First-principles data

Compound, Case, Method, Remark, Common logarithm of the reaction rate constant over the barrier (s⁻¹) at T = 400 °C, Common logarithm of the reaction rate constant over the barrier (s⁻¹) at T = 600 °C, Common logarithm of the reaction rate constant over the barrier (s⁻¹) at T = 800 °C, Common logarithm of the reaction rate constant over the barrier (s⁻¹) at T = 1000 °C
"Si(001)-(2×1):H surface, apart from the reacting sites", "reaction Cl* + H* → HCl(g) (recombinative desorption; both atoms leave one Si atom) with both atoms from the first of two neighbouring top atoms that aren't dimerised (SiH-Cl and SiH-H), cell cross-section 2.36 nm² parallel to the surface", transition-state theory on HSE06-D3(BJ)//r2SCAN+rVV10, r2SCAN+rVV10 missed its lab check on barriers, -5.7, -1.2, 1.6, 3.6